Computed values

Crystal, Case, Method, Remark, Initial-state Ga 1s core-level binding energy shift relative to the Ga average in the defect-free film [eV], "Ga 1s binding energy shift in the initial-state approximation, relative to the same atom without the defect [eV]"
amorphous InGaZnO4 of low density (4.75 g/cm³), "Ga atom (bonded to 4 O; 3.80 Å from the defect) at an O vacancy (charge +2; the missing O was bonded to 1 In, 1 Ga and 1 Zn; nearest metals Zn at 2.0 Å, In at 2.3 Å, Ga at 2.9 Å, Zn at 3.2 Å and Ga at 3.3 Å)", DFT (r2SCAN), "not checked against measurements; a learned potential made the glass; without the cell's charged background, about 0.2 eV higher per unit of positive charge; with the core hole its sign may differ", 0.22, 0.16